Calculations on TS2 for Si–N bond cleavage of Si(OH)F$_{2}$–NHSiH$_{3}$ by HF/H$_{3}$PO$_{4}$ in water, a cluster model of Si₃N₄ (3 further explicit waters, etchant at 1 mol/L, its parts already together, associative path; at this point: H transfer) with B3LYP-D4/C-PCM yield a length of the Si–N bond to the leaving group of 1.783 angstrom and an imaginary frequency (absolute value) of 916 cm^-1. With B3LYP-D4/C-PCM, we obtain for the third transition state for Si–N bond cleavage in SiF$_{3}$-NHCH$_{3}$ (SiCN cluster model) by HF in water (3 further explicit waters, etchant at 1 mol/L, associative path; at this point: Si-O forms) a length of the Si–N bond to the leaving group of 1.908 angstrom, an imaginary frequency (absolute value) of 79 cm^-1, an incipient Si–O bond length of 3.036 angstrom and an angle between the forming bond and the leaving-group bond of 68 degrees. With B3LYP-D4/C-PCM, we obtain for the third intermediate in the aqueous cleavage of the Si-N bond of Si(NH2)2(OH)-NHSiH3 (a cluster model of silicon nitride) by H3PO4 (6 further explicit waters, etchant at 1 mol/L, associative path; at this point: adduct) a length of the Si–N bond to the leaving group of 1.780 angstrom. With B3LYP-D4/C-PCM, we obtain for the third intermediate (INT3) of Si–N bond cleavage by the F⁻ anion in water, Si(OH)$_{3}$–N(CH$_{3}$)SiH$_{3}$ SiCN model cluster (3 further explicit waters, etchant at 1 mol/L, associative path; at this point: adduct) a length of the Si–N bond to the leaving group of 2.082 angstrom, a d(Si–F) of the new bond of 1.725 angstrom and an angle between the newly formed bond and the leaving-group bond of 175 degrees. With B3LYP-D4/C-PCM, we obtain for the third transition state in the aqueous cleavage of the Si-N bond of Si(NH2)F2-N(SiH3)2 (a cluster model of silicon nitride) by F⁻ with NH4⁺ (3 further explicit waters, etchant at 1 mol/L, its parts already together, associative path; at this point: Si-O forms and H transfer) a length of the Si–N bond to the leaving group of 1.730 angstrom, an imaginary frequency (absolute value) of 77 cm^-1, an incipient Si–O bond length of 2.958 angstrom and an angle between the forming bond and the leaving-group bond of 174 degrees. With ωB97X-D3(BJ), we obtain for the transition state of the gas-phase ligand exchange Sc(N(CH3)2)3 + Si2H6 → ScH(N(CH3)2)2 + CH3N(CH3)SiH2SiH3 (singlet path) a d(Si–N) of the forming bond of 2.30 angstrom and a MBO of the forming Si–N bond of 0.35. Calculations on the fifth intermediate in the aqueous cleavage of the Si-N bond of Si(NHSiH3)(NH2)2-NHSiH3 (a cluster model of silicon nitride) by two HF (3 further explicit waters, etchant at 1 mol/L, its parts already together, associative path; at this point: adduct) with B3LYP-D4/C-PCM yield a length of the Si–N bond to the leaving group of 1.985 angstrom. With B3LYP-D4/C-PCM, we obtain for the fourth transition state in the aqueous cleavage of the Si-N bond of Si(OSiH3)2(NH2)-NHSiH3 (a cluster model of silicon oxynitride) by HF2⁻ with NH4⁺ (3 further explicit waters, etchant at 1 mol/L, its parts already together, associative path; at this point: Si-N breaks) a length of the Si–N bond to the leaving group of 3.021 angstrom and an imaginary frequency (absolute value) of 69 cm^-1. With B3LYP-D4/C-PCM, we obtain for TS1 in water for F⁻ breaking the Si-N bond of the silicon nitride model cluster Si(OH)$_{3}$-NHSiH$_{3}$ (4 further explicit waters, etchant at 1 mol/L, associative path; at this point: Si-F forms) a length of the Si–N bond to the leaving group of 1.718 angstrom, an imaginary frequency (absolute value) of 136 cm^-1, an incipient Si–F bond length of 2.169 angstrom and an angle between the forming bond and the leaving-group bond of 80 degrees. With B3LYP-D4/C-PCM, we obtain for the second saddle point along the path for aqueous-phase Si–N cleavage by OH⁻ in a Si(NH$_{2}$)$_{3}$–NH$_{2}$ cluster representing silicon nitride (1 further explicit water, etchant at 1 mol/L, associative path; at this point: H transfer) a length of the Si–N bond to the leaving group of 1.765 angstrom and an imaginary frequency (absolute value) of 1030 cm^-1. With ωB97X-D3(BJ), we obtain for the product complex of the gas-phase ligand exchange Ni(Me-amd)2 + SiH2Cl2 → Ni(Me-amd)Cl + SiH2ClN(C(CH3)(NCH3))(CH3) (singlet; Me-amd: N,N'-dimethylacetamidinate) (remark: spin-contaminated) a Si–N distance (bond formed in the reaction) of 1.79 angstrom and a Si-N Mayer bond order (bond formed by the reaction) of 0.89. With B3LYP-D4/C-PCM, we obtain for the third transition state in the aqueous cleavage of the Si-N bond of SiF$_{3}$-N(CH$_{3}$)SiH$_{3}$ (a cluster model of SiCN) by acid hydrolysis with H$_{3}$O⁺ (3 further explicit waters, etchant at 1 mol/L, associative path; at this point: H transfer) a length of the Si–N bond to the leaving group of 1.949 angstrom and an imaginary frequency (absolute value) of 498 cm^-1. With B3LYP-D4/C-PCM, we obtain for the second transition structure for hydrolytic Si-N bond cleavage by aqueous H$_{3}$O⁺ in the SiF$_{3}$-N(SiH$_{3}$)$_{2}$ cluster model of silicon nitride (4 further explicit waters, etchant at 1 mol/L, associative path; at this point: 2 H transfers) a length of the Si–N bond to the leaving group of 1.800 angstrom and an imaginary frequency (absolute value) of 985 cm^-1. Calculations on the second transition state in the aqueous cleavage of the Si-N bond of Si(NHSiH3)2(NH2)-NHSiH3 (a cluster model of silicon nitride) by OH⁻ with N(CH3)4⁺ (3 further explicit waters, etchant at 1 mol/L, its parts already together, associative path; at this point: H transfer) with B3LYP-D4/C-PCM yield a length of the Si–N bond to the leaving group of 1.999 angstrom and an imaginary frequency (absolute value) of 844 cm^-1. With B3LYP-D4/C-PCM, we obtain for the first intermediate in the aqueous cleavage of the Si-N bond of Si(OSiH3)2(NH2)-NHSiH3 (a cluster model of silicon oxynitride) by HF with HCl (3 further explicit waters, etchant at 1 mol/L, its parts already together, associative path; at this point: adduct) a length of the Si–N bond to the leaving group of 1.717 angstrom, a d(Si–F) of the new bond of 1.731 angstrom and an angle between the newly formed bond and the leaving-group bond of 91 degrees. Calculations on the fifth intermediate in the aqueous cleavage of the Si-N bond of Si(NHSiH3)2F-NHSiH3 (a cluster model of silicon nitride) by HF with H3PO4 (3 further explicit waters, etchant at 1 mol/L, its parts already together, associative path; at this point: adduct) with B3LYP-D4/C-PCM yield a length of the Si–N bond to the leaving group of 1.929 angstrom, a d(Si–O) of the new bond of 1.716 angstrom and an angle between the newly formed bond and the leaving-group bond of 93 degrees. With ωB97X-D3(BJ), we obtain for the saddle point on the gas-phase silylation path Hf(N(CH$_{3}$)$_{2}$)4 + Si$_{2}$H$_{6}$ → Hf(N(CH$_{3}$)$_{2}$)3(SiH$_{3}$) + SiH$_{3}$N(CH$_{3}$)$_{2}$ (reaction path with spin multiplicity 1) a d(Si–N) of the forming bond of 1.86 angstrom and a MBO of the forming Si–N bond of 0.75. With B3LYP-D4/C-PCM, we obtain for the third intermediate in the aqueous cleavage of the Si-N bond of SiF3-NHSi(CH3)3 (a cluster model of SiCN) by acid hydrolysis with H3O⁺ (3 further explicit waters, etchant at 1 mol/L, associative path; at this point: adduct) a length of the Si–N bond to the leaving group of 1.918 angstrom, a d(Si–O) of the new bond of 1.668 angstrom and an angle between the newly formed bond and the leaving-group bond of 89 degrees. Calculations on the third intermediate in the aqueous cleavage of the Si-N bond of Si(NHSiH3)(NH2)2-NHSiH3 (a cluster model of silicon nitride) by HF with HCl (3 further explicit waters, etchant at 1 mol/L, its parts already together, associative path; at this point: adduct) with B3LYP-D4/C-PCM yield a length of the Si–N bond to the leaving group of 1.989 angstrom. With ωB97X-D3(BJ), we obtain for the transition state of the gas-phase ligand exchange Sc(Me-amd)Cp2 + SiH3N(CH3)2 → Sc(N(CH3)2)Cp2 + SiH3N(C(CH3)(NCH3))(CH3) (singlet path, step 1 of 2; Me-amd: N,N'-dimethylacetamidinate) a Si–N distance (bond formed in the reaction) of 2.90 angstrom and a Si-N Mayer bond order (bond formed by the reaction) of 0.05. Calculations on the first intermediate in the aqueous cleavage of the Si-N bond of Si(OH)F2-NHSiH3 (a cluster model of silicon nitride) by two HF (3 further explicit waters, etchant at 1 mol/L, its parts already together, associative path; at this point: adduct) with B3LYP-D4/C-PCM yield a length of the Si–N bond to the leaving group of 1.768 angstrom. Calculations on the initial intermediate of water attack, assisted by H$_{3}$PO$_{4}$, on the Si-N bond in Si(NH$_{2}$)$_{3}$-NHBH$_{2}$, a cluster model for SiBN, in aqueous solution (3 further explicit waters, etchant at 1 mol/L, associative path; at this point: adduct) with B3LYP-D4/C-PCM yield a length of the Si–N bond to the leaving group of 1.753 angstrom, a d(Si–O) of the new bond of 1.899 angstrom and an angle between the newly formed bond and the leaving-group bond of 90 degrees. Calculations on the TS of Si–N bond cleavage by H$_{2}$PO$_{4}$⁻ in water, for the Si(CH$_{3}$)$_{3}$–NHSiH$_{3}$ cluster model of SiCN (3 further explicit waters, etchant at 1 mol/L, direct path with no adduct; at this point: Si-O forms and Si-N breaks) with B3LYP-D4/C-PCM yield a length of the Si–N bond to the leaving group of 1.936 angstrom, an imaginary frequency (absolute value) of 52 cm^-1, an incipient Si–O bond length of 2.839 angstrom and an angle between the forming bond and the leaving-group bond of 179 degrees. Calculations on the transition state of the gas-phase ligand exchange Ru(Me-amd)2(CO)2 + SiH(CH3)3 → RuH(Me-amd)(CO)2 + Si(CH3)3(N(C(CH3)(NCH3))(CH3)) (singlet path; Me-amd: N,N'-dimethylacetamidinate) with ωB97X-D3(BJ) yield a d(Si–N) of the forming bond of 2.04 angstrom and a MBO of the forming Si–N bond of 0.51.